Calculations on the etch step (*O)SiF3 + H(g) → *O• + SiHF3(g) (H• breaking the last Si-O back bond, from the Si side; once the site has reacted with 2 HF) on amorphous SiO2 with 4.1×10¹⁴ F atoms/cm² (four-coordinate silicon site, initial bond distances 1.56, 1.57 and 1.57 Å to fluorine and 1.60 Å to oxygen, 1.45 nm² cell) with r2SCAN+rVV10 (remark: this method missed its lab check on barriers; one patch of a glass that a learned potential made; one site of one small amorphous model; other bonds change too; semilocal DFT tends to lower or remove radicals' barriers; the surface is metastable, as it has a lower form) yield an activation barrier (from the adsorbed state) of 1.94 eV, a transition-state energy (relative to the separated reactants) of 1.85 eV, a reverse barrier (from an intermediate) of 1.46 eV and an overall barrier (largest rise from any state to a later one, desorption included) of 2.31 eV.